Calculations on erbium incorporated on the zinc sublattice in GaInO4Zn (space group R3m) (ordered cell, q = +1, no phonon-electron scattering, n_def = 1e20 cm⁻³, isotropic average) with HSE06 (partly with r2SCAN force constants) + T-matrix and Boltzmann transport (remark: the same calculation in r2SCAN missed its lab check on dopants that give free carriers; the defect's scattering is probably a little low; the real, disordered material conducts heat much less well) yield a phonon thermal conductivity at room temperature with mean free paths limited to 20 nm by boundary scattering of 5.06 W/mK, a phonon thermal conductivity at room temperature with mean free paths limited to 100 nm by boundary scattering of 8.12 W/mK and a phonon thermal conductivity at room temperature with mean free paths limited to 1000 nm by boundary scattering of 12.9 W/mK. With HSE06-D3(BJ)//r2SCAN+rVV10, we obtain for the reaction O-MoCl4* + BH3 → O-MoHCl3* + BH2Cl (ligand swap with a co-reactant; following O-H* + MoCl5 → O-MoCl4* + HCl; the grafted Mo is bonded to one O of the surface) on hydroxylated (101) surface of α-cristobalite SiO2, 4.9 OH nm⁻², all single silanols (1.63 nm² supercell) (remark: not checked against measurements) a reactant adsorption energy (negative if bound) of -1.03 eV, an energy of reaction between isolated reactants and isolated products of -0.16 eV, a reaction energy to the adsorbed product state, referenced to the separated reactants, before desorption of -0.91 eV and a desorption energy of the volatile product of 0.76 eV.